amorphous InGaZnO4 of low density (5.53 g/cm³), Ga atom (bonded to 5 O; 3.34 Å from the defect) at two interstitial H from a split H2 (charge 0; as one H on metal and a hydroxyl; the metals nearest to either H are Zn at 1.7 Å, Zn at 1.7 Å, Zn at 2.3 Å, Ga at 2.4 Å and Ga at 2.6 Å); DFT-r2SCAN (remark: not checked against measurements; a learned potential made the glass; with the core hole its sign may differ); initial-state Ga 1s core-level binding energy shift relative to the Ga average in the defect-free film: -0.24 eV; initial-state Ga 1s core-level binding energy shift relative to the same atom in the defect-free structure: -0.02 eV
Ga-Zn-O in the amorphous phase (Ga:Zn at. ratio 1:1), Ga atom (with a share of the trapped electrons; neighbours O at 1.87, 1.88 and 2.03 Å; H at 1.99 Å; nearest metal Zn at 2.40 Å; 1.72 Å from the defect) at an O vacancy holding one H (charge -1; as H on metal; the missing O was bonded to 2 Ga and 1 Zn; nearest metals Ga at 1.7 Å, Ga at 2.0 Å, Zn at 2.2 Å, Ga at 3.6 Å and Ga at 3.6 Å); DFT-r2SCAN (remark: not checked against measurements; a learned potential made the glass; metals trap two of the electrons; without the cell's charged background, about 0.2 eV higher per unit of positive charge; with the core hole its sign may differ); initial-state Ga 1s core-level binding energy shift relative to the Ga average in the defect-free film: -0.04 eV; initial-state Ga 1s core-level binding energy shift relative to the same atom in the defect-free structure: -0.09 eV
amorphous Ga-Zn oxide (Ga:Zn = 5:1), Ga atom (bonded to 4 O; 3.12 Å from the defect) (the higher in shift of 2 such) at an O vacancy holding one H (charge -1; as H on metal; the missing O was bonded to 2 Ga and 1 Zn; nearest metals Ga at 1.6 Å, Ga at 1.6 Å, Zn at 2.3 Å, Ga at 2.9 Å and Ga at 3.1 Å); DFT-r2SCAN (remark: not checked against measurements; a learned potential made the glass; metals trap two of the electrons; without the cell's charged background, about 0.2 eV higher per unit of positive charge; with the core hole its sign may differ); initial-state Ga 1s core-level binding energy shift relative to the Ga average in the defect-free film: 0.15 eV; initial-state Ga 1s core-level binding energy shift relative to the same atom in the defect-free structure: 0.04 eV
In-Ga-O in the amorphous phase (In:Ga at. ratio 1:2), Ga atom (neighbours O at 1.92, 1.94, 2.00 and 2.01 Å; H at 1.56 Å; nearest metal Ga at 2.89 Å; 1.56 Å from the defect) at interstitial H (charge -1; as H on metal; nearest metals Ga at 1.6 Å, In at 2.5 Å, Ga at 2.7 Å, Ga at 2.8 Å and In at 3.5 Å); DFT-r2SCAN (remark: not checked against measurements; a learned potential made the glass; usually not the lowest form at this charge; includes a lasting rearrangement of the glass; without the cell's charged background, about 0.2 eV higher per unit of positive charge; with the core hole its sign may differ); initial-state Ga 1s core-level binding energy shift relative to the Ga average in the defect-free film: -0.37 eV; initial-state Ga 1s core-level binding energy shift relative to the same atom in the defect-free structure: -0.45 eV
Ga-Zn-O in the amorphous phase (Ga:Zn at. ratio 1:2), Ga atom (bonded to 5 O; 3.43 Å from the defect) at interstitial H (charge +1; as a hydroxyl; nearest metals Zn at 2.5 Å, Zn at 2.5 Å, Zn at 2.5 Å, Zn at 2.8 Å and Zn at 2.8 Å); DFT-r2SCAN (remark: not checked against measurements; a learned potential made the glass; without the cell's charged background, about 0.2 eV higher per unit of positive charge; with the core hole its sign may differ); initial-state Ga 1s core-level binding energy shift relative to the Ga average in the defect-free film: 0.38 eV; initial-state Ga 1s core-level binding energy shift relative to the same atom in the defect-free structure: -0.05 eV
amorphous In-Ga-Zn oxide (In:Ga:Zn = 1:4:1), Ga atom (bonded to 4 O; 2.64 Å from the defect) at interstitial H (charge -1; as H on metal; nearest metals Ga at 1.7 Å, Ga at 1.8 Å, Ga at 2.6 Å, Zn at 2.7 Å and In at 3.1 Å); DFT-r2SCAN (remark: not checked against measurements; a learned potential made the glass; usually not the lowest form at this charge; without the cell's charged background, about 0.2 eV higher per unit of positive charge; with the core hole its sign may differ); initial-state Ga 1s core-level binding energy shift relative to the Ga average in the defect-free film: 0.20 eV; initial-state Ga 1s core-level binding energy shift relative to the same atom in the defect-free structure: -0.08 eV
In-Ga-Zn oxide (amorphous, 2:1:1 metal atomic ratio), Ga atom (bonded to 4 O; 3.22 Å from the defect) at an O vacancy with one H 2.1 Å away (charge -1; as H on metal; the missing O was bonded to 2 In and 1 Ga; the metals nearest to the vacant site are Ga at 1.5 Å, In at 1.7 Å, In at 2.3 Å, Ga at 3.8 Å and In at 3.9 Å); DFT-r2SCAN (remark: not checked against measurements; a learned potential made the glass; metals trap two of the electrons, and in HSE06 such forms are almost never as stable as charge +1; without the cell's charged background, about 0.2 eV higher per unit of positive charge; with the core hole its sign may differ); initial-state Ga 1s core-level binding energy shift relative to the Ga average in the defect-free film: -0.23 eV; initial-state Ga 1s core-level binding energy shift relative to the same atom in the defect-free structure: -0.12 eV
In-Ga-Zn oxide (amorphous, 3:2:1 metal atomic ratio), Ga atom (bonded to 4 O; 3.86 Å from the defect) at an O vacancy with one H 2.3 Å away (charge -1; as H on metal; the missing O was bonded to 2 In and 2 Ga; the metals nearest to the vacant site are In at 1.8 Å, Ga at 2.2 Å, In at 2.4 Å, Ga at 2.4 Å and In at 2.8 Å); DFT-r2SCAN (remark: not checked against measurements; a learned potential made the glass; metals trap two of the electrons, and in HSE06 such forms are almost never as stable as charge +1; without the cell's charged background, about 0.2 eV higher per unit of positive charge; with the core hole its sign may differ); initial-state Ga 1s core-level binding energy shift relative to the Ga average in the defect-free film: 0.47 eV; initial-state Ga 1s core-level binding energy shift relative to the same atom in the defect-free structure: 0.18 eV
In-Ga-Zn oxide (amorphous, 1:3:6 metal atomic ratio), Ga atom (bonded to 4 O; 2.71 Å from the defect) at interstitial H (charge +1; as a hydroxyl; nearest metals Zn at 2.3 Å, Zn at 2.4 Å, Ga at 2.5 Å, Zn at 2.6 Å and Ga at 2.7 Å); DFT-r2SCAN (remark: not checked against measurements; a learned potential made the glass; without the cell's charged background, about 0.2 eV higher per unit of positive charge; with the core hole its sign may differ); initial-state Ga 1s core-level binding energy shift relative to the Ga average in the defect-free film: 0.20 eV; initial-state Ga 1s core-level binding energy shift relative to the same atom in the defect-free structure: 0.09 eV
In-Ga-O in the amorphous phase (In:Ga at. ratio 1:5), Ga atom (neighbours O at 1.82, 1.86 and 2.01 Å; H at 1.52 Å; nearest metal Ga at 2.97 Å; 1.52 Å from the defect) at interstitial H (charge -1; as H on metal; nearest metals Ga at 1.5 Å, Ga at 2.2 Å, Ga at 2.6 Å, Ga at 3.2 Å and Ga at 3.3 Å); DFT-r2SCAN (remark: not checked against measurements; a learned potential made the glass; usually not the lowest form at this charge; without the cell's charged background, about 0.2 eV higher per unit of positive charge; with the core hole its sign may differ); initial-state Ga 1s core-level binding energy shift relative to the Ga average in the defect-free film: -0.42 eV; initial-state Ga 1s core-level binding energy shift relative to the same atom in the defect-free structure: -0.71 eV
Ga-Zn-O in the amorphous phase (Ga:Zn at. ratio 2:1), Ga atom (bonded to 4 O; 3.91 Å from the defect) at an O vacancy (charge 0; the missing O was bonded to 3 Ga; nearest metals Ga at 1.3 Å, Ga at 1.8 Å, Ga at 2.9 Å, Zn at 3.4 Å and Ga at 3.5 Å); DFT-r2SCAN (remark: not checked against measurements; a learned potential made the glass; includes a lasting rearrangement of the glass; with the core hole its sign may differ); initial-state Ga 1s core-level binding energy shift relative to the Ga average in the defect-free film: -0.01 eV; initial-state Ga 1s core-level binding energy shift relative to the same atom in the defect-free structure: 0.08 eV
Ga$_{2}$O$_{3}$ in the amorphous phase, Ga atom (neighbours O at 1.82, 1.84 and 1.88 Å; H at 1.58 Å; nearest metal Ga at 3.03 Å; 1.58 Å from the defect) at an O vacancy holding one H (charge +1; as H on metal; the missing O was bonded to 3 Ga; nearest metals Ga at 1.7 Å, Ga at 1.9 Å, Ga at 2.3 Å, Ga at 3.0 Å and Ga at 3.7 Å); DFT-r2SCAN (remark: not checked against measurements; a learned potential made the glass; without the cell's charged background, about 0.2 eV higher per unit of positive charge; with the core hole its sign may differ); initial-state Ga 1s core-level binding energy shift relative to the Ga average in the defect-free film: 0.49 eV; initial-state Ga 1s core-level binding energy shift relative to the same atom in the defect-free structure: 0.60 eV
In-Ga-Zn oxide (amorphous, 2:3:1 metal atomic ratio), Ga atom (bonded to 4 O; 3.88 Å from the defect) at an O vacancy holding one H (charge +1; as H on metal; the missing O was bonded to 2 In and 2 Ga; nearest metals Ga at 1.9 Å, Ga at 2.2 Å, In at 2.4 Å, In at 2.4 Å and Zn at 3.5 Å); DFT-r2SCAN (remark: not checked against measurements; a learned potential made the glass; without the cell's charged background, about 0.2 eV higher per unit of positive charge; with the core hole its sign may differ); initial-state Ga 1s core-level binding energy shift relative to the Ga average in the defect-free film: 0.01 eV; initial-state Ga 1s core-level binding energy shift relative to the same atom in the defect-free structure: 0.08 eV
In-Ga-Zn oxide (amorphous, 1:2:1 metal atomic ratio), Ga atom (neighbours O at 1.84, 1.86 and 1.87 Å; H at 1.60 Å; nearest metal Zn at 3.01 Å; 1.6 Å from the defect) at an O vacancy holding one H (charge +1; as H on metal; the missing O was bonded to 2 Ga and 1 Zn; nearest metals Ga at 1.7 Å, Zn at 2.2 Å, Ga at 2.9 Å, Ga at 3.0 Å and Zn at 3.3 Å); DFT-r2SCAN (remark: not checked against measurements; a learned potential made the glass; includes a lasting rearrangement of the glass; without the cell's charged background, about 0.2 eV higher per unit of positive charge; with the core hole its sign may differ); initial-state Ga 1s core-level binding energy shift relative to the Ga average in the defect-free film: 0.20 eV; initial-state Ga 1s core-level binding energy shift relative to the same atom in the defect-free structure: 0.30 eV
In-Ga-Zn oxide (amorphous, 2:1:2 metal atomic ratio), Ga atom (bonded to 5 O; 3.99 Å from the defect) at an O vacancy holding one H (charge +1; as H on metal; the missing O was bonded to 1 In and 3 Zn; nearest metals Zn at 1.9 Å, Zn at 2.3 Å, Zn at 2.5 Å, In at 2.8 Å and Zn at 3.8 Å); DFT-r2SCAN (remark: not checked against measurements; a learned potential made the glass; without the cell's charged background, about 0.2 eV higher per unit of positive charge; with the core hole its sign may differ); initial-state Ga 1s core-level binding energy shift relative to the Ga average in the defect-free film: -0.21 eV; initial-state Ga 1s core-level binding energy shift relative to the same atom in the defect-free structure: -0.23 eV
In-Ga-Zn oxide (amorphous, 2:1:3 metal atomic ratio), Ga atom (neighbours O at 1.82, 1.85 and 1.86 Å; H at 1.67 Å; nearest metal Zn at 2.94 Å; 1.67 Å from the defect) at an O vacancy holding one H (charge -1; as H on metal; the missing O was bonded to 1 Ga and 3 Zn; nearest metals Ga at 1.8 Å, Zn at 1.9 Å, Zn at 2.5 Å, Zn at 2.9 Å and Zn at 3.3 Å); DFT-r2SCAN (remark: not checked against measurements; a learned potential made the glass; it may ionize in a larger cell; metals trap two of the electrons, and in HSE06 such forms are almost never as stable as charge +1; without the cell's charged background, about 0.2 eV higher per unit of positive charge; with the core hole its sign may differ); initial-state Ga 1s core-level binding energy shift relative to the Ga average in the defect-free film: 0.32 eV; initial-state Ga 1s core-level binding energy shift relative to the same atom in the defect-free structure: 0.52 eV
In-Ga-Zn oxide (amorphous, 5:1:6 metal atomic ratio), Ga atom (bonded to 5 O; to 4 O without the defect; 2.59 Å from the defect) at interstitial H (charge -1; as a hydroxyl; nearest metals Zn at 2.4 Å, Zn at 2.4 Å, Zn at 2.4 Å, Ga at 2.6 Å and In at 2.7 Å); DFT-r2SCAN (remark: not checked against measurements; a learned potential made the glass; it may ionize in a larger cell; metals trap two of the electrons, and in HSE06 such forms are almost never as stable as charge +1; includes a lasting rearrangement of the glass; without the cell's charged background, about 0.2 eV higher per unit of positive charge; with the core hole its sign may differ); initial-state Ga 1s core-level binding energy shift relative to the Ga average in the defect-free film: 0.04 eV; initial-state Ga 1s core-level binding energy shift relative to the same atom in the defect-free structure: 0.22 eV
In-Ga-Zn oxide (amorphous, 1:1:2 metal atomic ratio), Ga atom (bonded to 4 O; 2.90 Å from the defect) at an O vacancy with one H 3.7 Å away (charge -1; as H on metal; the missing O was bonded to 2 Ga and 1 Zn; the metals nearest to the vacant site are Zn at 1.4 Å, In at 1.9 Å, Zn at 2.3 Å, Ga at 3.0 Å and Zn at 3.3 Å); DFT-r2SCAN (remark: not checked against measurements; a learned potential made the glass; metals trap two of the electrons, and in HSE06 such forms are almost never as stable as charge +1; without the cell's charged background, about 0.2 eV higher per unit of positive charge; with the core hole its sign may differ); initial-state Ga 1s core-level binding energy shift relative to the Ga average in the defect-free film: 0.16 eV; initial-state Ga 1s core-level binding energy shift relative to the same atom in the defect-free structure: -0.04 eV